Computed values

formula & space group & system & method & result \\
\hline
SrBi2TiO6 & No. 146 & at 4 GPa & optB88-vdW & computed direct gap Eg,dir 2.966 eV \\
Sc2S2Te & Immm & - & HSE06 hybrid DFT & computed band gap 1.60 eV \\
FrCs3Pt2H4 & Amm2 & - & r2SCAN meta-GGA & V/N 26.7 Å3/atom \\
yavapaiite-type BaGeP2O8 & C2/m & - & r2SCAN meta-GGA & formation energy from the elements -2.62 eV per atom \\
Pd3MoSe5 & No. 146 & - & SOGGA & average DOS within approximately ±0.2 eV of the Fermi level 0.510 states/eV per atom \\
Ta2V2WRu & No. 99 & - & r2SCAN meta-GGA & average DOS within approximately ±0.4 eV of the Fermi level 0.639 states/eV per atom; highest zone-center phonon frequency of the computed cell 310.1 cm^-1; enthalpy of mixing ΔH_mix from the P4/mmm end members Ta4WRu and V4WRu 26.46 meV/atom \\
Ca3MgF8 & No. 71 & - & HSE06 hybrid DFT & computed band gap 8.92 eV \\
CrAlH6 & No. 148 & - & PBEsol+SOC & total magnetic moment per atom 0.37 μB/atom \\
NaSbSe3 & No. 12 & - & DFT (PBEsol) & V/N 28.2 Å3/atom \\
Cu2NiCo & No. 123 & - & PBEsol+SOC & average DOS within approximately ±0.2 eV of the Fermi level 1.522 states/eV per atom; maximum local spin moment 1.604 Bohr magnetons; maximum magnitude of the site-projected orbital moment 0.120 Bohr magnetons \\
Al2Tl2OSe3 & P3m1 & - & DFT (PBEsol) & lowest zone-center optical phonon frequency (negative if imaginary) -98.10 cm^-1 \\
Nb2TaMo & Cmm2 & - & r2SCAN meta-GGA & V/N 17.4 Å3/atom \\